HISS predicts that a (110)-oriented surface of Ba$_{3}$MgAg$_{2}$ (P4/mmm, no. 123) (film 8.6 angstroms in thickness) (remark: doubtful: it includes the strain energy of another functional's geometry) has an E$_{surf}$ of 0.40 J/m².
r²SCAN+SOC predicts that a (110)-oriented surface of Zr$_{2}$AuAg (P4/mmm, no. 123) (film 6.5 angstroms in thickness) has a density of states within about 0.2 eV of the Fermi energy of 0.977 states/eV per atom.
HSEsol predicts that a (100)-oriented surface of Pd$_{5}$Sn (C2/m, no. 12) (film 4.1 angstroms in thickness) has a density of states within about 0.2 eV of the Fermi energy of 0.428 states/eV per atom.
HISS gives Bi$_{2}$SSe$_{2}$ (C2/m, no. 12) a theoretical E$_{g}$ of 0.99 eV.
r²SCAN gives Zr5Ru (P4/mmm) a cell length a of 3.262 Å and a c of 11.98 Å.
HSE06+D3(BJ) predicts that a sheet of Ca2FeO3Br (P4/nmm) (2 layers) (remark: not the ground state) has an ionization potential of 5.59 eV.
r²SCAN predicts that a neutral P interstitial in MgCu2P2O8 (P1) (26-atom cell, from the pure elements) has a defect formation energy of 2.81 eV.
HISS predicts that a (110)-oriented surface of K$_{2}$LiGaAs$_{2}$ (Cmce, no. 64) (film 4.8 angstroms in thickness) has an electron affinity χ of 1.74 eV.
r²SCAN+rVV10 gives HfVZrCrN$_{4}$ (Pmm2, no. 25) an E$_{form}$ of -1.54 eV atom⁻¹.
M11 predicts that P substituting for Se in NaAlSe2 (I-42d) (1 in 16) (remark: doubtful) has a theoretical largest E$_{g}$ near the Fermi energy of 6.248 eV.
r²SCAN predicts that a Ni-for-vanadium substitution (Ni$_{\mathrm{V}}$) in TiVCl$_{6}$ (C2/m, no. 12) (substitution level 1/4) has a M$_{tot}$ per cell of 1 μ_B and a largest local spin magnetic moment μ$_{spin}$ of 2.238 μ_B.
vdW-DF3-opt2 gives the (100) surface of LaRhPdGa2 (P4/nmm) (4.3 Å film) (remark: doubtful: it includes the strain energy of another functional's geometry) an E$_{surf}$ of 1.30 J/m².
r²SCAN+D3(BJ) predicts that a sheet of AsSe2 (C2/m) (5 layers) has an ionization potential of 5.15 eV.
HSE gives a neutral native Ga interstitial (Ga$_{\mathrm{i}}$) in YPd$_{5}$Ga (P4/mmm, no. 123) (supercell of 28 atoms) a density of states within about 0.4 eV of the Fermi energy of 0.173 states/eV per atom.
HSE gives a (10-11)-oriented surface of BaGa$_{3}$ (P6$_{3}$/mmc, no. 194) (film 7.3 angstroms in thickness) a density of states within about 0.2 eV of the Fermi energy of 0.384 states/eV per atom.
DFT-LDA predicts that a (010)-oriented surface of orthorhombic CoSe$_{2}$ (film 14.3 angstroms in thickness) has a density of states within about 0.2 eV of the Fermi energy of 0.519 states/eV per atom.
GGA-PBEsol gives Cr substituting for Hf in AlB2-type HfB2 (P6/mmm) (1 in 8) a near-E$_{F}$ spin polarization of 37.88 %.
GGA-PBEsol predicts that a neutral monovacancy (VSi) (site 3 of 9) in Si (P2$_{1}$/m, no. 11) (supercell of 36 atoms) (remark: doubtful: the cell, or its vacuum, may be too small for this result) has a theoretical largest E$_{g}$ near the Fermi energy of 0.635 eV and a theoretical highest occupied to lowest unoccupied eigenvalue gap of 0.635 eV. In experiments on undoped Si (α), the band gap is 1.1 eV.
r²SCAN-L predicts that NbSnS$_{2}$Se$_{2}$ (P-3m1, no. 164) has a density of states within about 0.4 eV of the Fermi energy of 0.321 states/eV per atom.
HISS predicts that a (11-20)-oriented surface of hexagonal C40 TiSi$_{2}$ (film 3.9 angstroms in thickness) has a work function of 3.67 eV. Experiment gives TiSi2 (Fddd) a work function of 3.95 eV.
r²SCAN gives a Sn-for-W substitution (SnW) (site 1 of 2) in Ta$_{3}$W$_{4}$N$_{7}$ (P-6m2, no. 187) (8.33% Sn substitution) an average of the 6 shortest interatomic distances from the doping site of 2.857 Å and a ΔV/V (per-atom volumes) of 6.592 %.
GGA-PBEsol predicts that a (10-10)-oriented surface of Mg$_{3}$IrGa$_{3}$Ge$_{2}$ (P-62m, no. 189) (film 17.7 angstroms in thickness) has a work function of 3.95 eV.
optB86b-vdW gives a neutral Mo-site vacancy (v$_{\mathrm{Mo}}$) (site 2 of 3) in Mo$_{3}$VS$_{6}$Se$_{2}$ (P3m1, no. 156) (supercell of 36 atoms) a density of states within about 0.4 eV of the Fermi energy of 0.381 states/eV per atom, a near-E$_{F}$ spin polarization of -12.53 %, a M$_{tot}$ per cell of 2.41 μ_B and a largest local spin magnetic moment μ$_{spin}$ of 0.777 μ_B.
r²SCAN gives a neutral Ir-site vacancy (VIr) (site 1 of 3) in Ta$_{3}$Ir$_{5}$ (Cmmm, no. 65) (supercell of 32 atoms) a density of states within about 0.4 eV of the Fermi energy of 0.618 states/eV per atom.